Simulation summary

compound & space group & system & functional & remark & result & lab value \\
\hline
Cl6InNiRb(11-20) slab & #149 & 9.5 Å thick film & SOGGA & - & conduction band minimum below the vacuum level 5.51 eV & - \\
Cu5Ti & #216 & manganese atom occupying a titanium lattice site, sublattice concentration 1/4 & r2SCAN & doubtful & net spin magnetisation per cell 3.856 μB & - \\
CuGa3Gd(100) slab & #107 & 8.2 Å thick film & PBEsol+U & - & net magnetic moment μ 1.44 μB/atom & - \\
AuBr5La4(010) slab & #12 & 8.1 Å thick film & r²SCAN+SOC & - & near-Fermi-level density of states (DOS, window half-width ≈ 0.2 eV) 0.629 states/eV per atom & - \\
GeSi & #36 & bismuth atom occupying a germanium lattice site (next to 3 Ge and 1 Si), sublattice concentration 1/18 & HSE06 & - & calculated largest gap near E_F 0.638 eV; calculated energy gap between occupied and unoccupied states 0.000 eV & Si0.5Ge0.5 (alloy, amorphous): optical gap = 1.43 eV (film, hydrogenated a-Si,Ge:H, about 50 at.% Ge, magnetron sputtered, Tauc plot) \\
Au3Ag7In2 & P3m1 & neutral In vacancy (next to 3 Ag, 3 Au and 6 In), 48-atom cell, from the pure elements & HSE06 & doubtful: it includes the strain energy of another functional's geometry & defect formation energy -0.32 eV & - \\
MoAlN2 & P3m1 & - & rev-vdW-DF2 & doubtful: it includes the strain energy of another functional's geometry & formation energy from the elements -0.81 eV/atom & - \\
BrF3RbSb(010) slab & #2 & 20.4 Å thick film & PBEsol & - & γ_surf 0.15 J m⁻² & - \\
Al3Ir6Rh6Ti & #42 & - & PET-OMAD-S (machine-learned potential) & - & G_Hill 124.4 GPa; E_VRH 321.6 GPa; highest zone-center phonon frequency of the computed cell 301.3 1/cm; enthalpy of mixing ΔH_mix from the Pmmm end members Ir3Rh3Al2 and Ir3Rh3Ti2 -7.454 meV atom⁻¹; Poisson's ratio (Hill) 0.292; longitudinal wave speed c_L in a polycrystal 5.434 km/s & - \\
O8V2Zn3 & #64 & phosphorus atom occupying a zinc lattice site (site 1 of 2), sublattice concentration 1/6 & r²SCAN+D3(BJ)-ATM & - & net spin magnetisation per cell 3 μB; max. atomic spin moment m_s 1.122 μB & - \\
Ti4NiAl7 & Immm & - & HSE06 & - & near-Fermi-level density of states (DOS, window half-width ≈ 0.4 eV) 0.359 states/eV per atom & - \\
4H-NbSe2 & - & arsenic atom occupying a selenium lattice site (site 4 of 4), sublattice concentration 1/24 & BEEF-vdW & - & substitutional energy 1.56 eV & - \\
Co2Ga3Mn & #123 & - & PBEsol & - & softest optical mode frequency at q = 0 (negative if unstable) 116.3 1/cm & - \\
C3TaVW & #156 & - & PET-OMAD-S (machine-learned potential) & - & G_Hill 153.8 GPa; E_VRH 397.2 GPa; c11 514.5 GPa; c12 193.2 GPa; c13 246.6 GPa; c33 451.6 GPa & - \\
CoGa2 & I4/mmm & (100) surface, 4.0 Å film & PBEsol & doubtful & near-Fermi-level density of states (DOS, window half-width ≈ 0.2 eV) 0.754 states/eV per atom & - \\
In5Al & Cmmm & (010) surface, 13.2 Å film & PBEsol & - & E_vac − E_F 4.21 eV & - \\
AgCuGe2La(100) slab & #119 & 4.3 Å thick film & r²SCAN+D3(BJ)-ATM+SOC & - & E_vac − E_F 3.78 eV & - \\
Re2SSe7W2 & #1 & neutral selenium-site vacancy (site 6 of 7), 24 atoms/cell & r²SCAN+rVV10 & - & near-Fermi-level density of states (DOS, window half-width ≈ 0.4 eV) 0.319 states/eV per atom & - \\
HgMgTe2(110) slab & #122 & 11.4 Å thick film & r2SCAN & - & γ_surf 0.26 J m⁻² & - \\
LiNaO6TeTi & #146 & - & PBEsol & doubtful & m_h* (harmonic average over directions) 3.658 m0 & - \\
Al2Cu3Ni3 & #160 & platinum atom occupying a copper lattice site (next to 4 Al, 1 Cu and 3 Ni), sublattice concentration 1/12 & r2SCAN & - & lattice parameter a 4.035 Å; c-axis lattice parameter 19.81 Å; average distance from the impurity site to the 8 nearest atoms 2.526 Å; ΔV/V (per-atom volumes) 1.260 % & - \\
CaYSc2Se4 & P2/m & neutral Y-on-Ca antisite, 32-atom cell & r2SCAN & - & near-Fermi-level density of states (DOS, window half-width ≈ 0.4 eV) 0.520 states/eV per atom & - \\
AlCu2PtSc4(11-20) slab & #166 & 11.5 Å thick film & HISS & - & near-Fermi-level density of states (DOS, window half-width ≈ 0.2 eV) 0.546 states/eV per atom & - \\
HfPd2Ag & P4/mmm & Sc substituting for Hf, 1 in 8 & HSE06 & - & near-Fermi-level density of states (DOS, window half-width ≈ 0.4 eV) 0.266 states/eV per atom & - \\